DFT results

1. hexagonal WMo3Se2S6 (No. 187): r²SCAN+rVV10 and r²SCAN maximum longitudinal piezoelectric stress coefficient 0.04 C/m2, largest longitudinal piezoelectric charge coefficient 0.2 pC/N, maximum shear piezoelectric coefficient d 0.5 pC/N, magnitude of d_h 0.0 pC/N, max. longitudinal piezo voltage constant g 1.8 mV m/N, max. thickness-mode k² 0.0 %
2. orthorhombic Ca2BiO2(AsO4) (No. 36), temperature: 600 K: r²SCAN median velocity of phonons carrying heat along the best-conducting direction 1.9 km/s, median lifetime of heat-carrying phonons along the direction of highest thermal conductivity 2.7 ps
3. CaAs2O6 (P-31m): r²SCAN average vibrational frequency of the calcium atoms 208 cm-1, average vibrational frequency of the arsenic atoms 322 cm-1, average vibrational frequency of the oxygen atoms 513 cm-1
4. orthorhombic HgCd2Te2Se (No. 36): HSE06 + SOC intrinsic carrier density at 600 K 4.5e+15 cm⁻³, intrinsic carrier density at 900 K 1.2e+17 cm⁻³
5. Mg2Cd2TeSe3 (C2), electrons: HSE06 + SOC thermopower at 900 K for a doping level of 1e+18 cm⁻³ -415 uV/K, thermopower at 900 K for a doping level of 1e+19 cm⁻³ -224 uV/K, thermopower at 900 K for a doping level of 1e+20 cm⁻³ -80 uV/K
6. tetragonal Hf2RhAu3 (No. 99): PBEsol + SOC (1/ρ)(dρ/dT) at 300 K 0.34 % per K, electrical resistivity at 77 K 10 μΩ·cm, ρ_wire (8 nm, 300 K, best of three axes) 47 μΩ·cm, current-weighted electron mean free path at 300 K 5.1 nm, Drude relaxation time at 300 K 9.8 fs, electronic thermal conductivity from the Wiedemann–Franz law at 300 K 15 W/m·K
7. monoclinic Dy2OS2 (No. 14): r²SCAN position of the strongest infrared absorption band 438 cm-1, intensity of the strongest infrared line 399 km/mol, IR intensity summed over all modes 3235 km/mol, highest longitudinal-optic (LO) polar mode frequency 501 cm-1
8. orthorhombic LaTiAsO2 (No. 63): HSE06 + SOC Seebeck coefficient along a at zero doping and T = 300 K -150 uV/K, Seebeck coefficient along a at zero doping and T = 600 K -97 uV/K, Seebeck coefficient along a at zero doping and T = 900 K -75 uV/K, Seebeck coefficient S_b of the undoped material at 300 K 119 uV/K, Seebeck coefficient S_b of the undoped material at 600 K 70 uV/K, Seebeck coefficient S_b of the undoped material at 900 K 31 uV/K